Computed values

unterminated amorphous Al₂O₃, one impact of a neutral 25 eV Ar atom, polar angle 0°, aim offset 0.1 Å from the middle of the largest open gap between the top atoms, incoming line 0.60 Å from O (1.6 Å below top) and 1.78 Å from Al (1.7 Å below top), 0 K substrate, at the moment the projectile feels the largest force
functional: r2SCAN molecular dynamics
remark: the total energy wasn't well conserved; one trajectory, not a mean; a learned potential made the glass
projectile kinetic energy: 12.46 eV

fluorinated monoclinic HfO2(-111), with 18.3 F per nm², one impact of a neutral 25 eV Xe atom, incident along the normal, on a line that passes 1.14 Å from F 1.0 Å above the top and 1.30 Å from Hf 0.5 Å below the top, slab at 0 K, depths below the host's highest atom, negative above it
functional: r2SCAN molecular dynamics
remark: the total energy wasn't well conserved; one trajectory, not a mean
Ek(projectile) at t = 1.3 fs: 25.03 eV
Ek(projectile) at t = 11.6 fs: 24.96 eV
Ek(projectile) at t = 22.3 fs: 24.20 eV
Ek(projectile) at t = 33.1 fs: 21.03 eV
Ek(projectile) at t = 47.1 fs: 15.55 eV
Ek(projectile) at t = 63.2 fs: 7.49 eV